Computed values

Formula & Symmetry & System & Functional & Result \\
\hline
In4PtMg & I4/mcm, no. 140 & Co replacing Pt, 1 in 4 & MACE-MPA-0 (machine-learned potential) & ΔE_sub 1.6 eV \\
Ta3Nb4C7 & R-3m & - & DFT-PBEsol & ΔEf -0.7 eV atom⁻¹ \\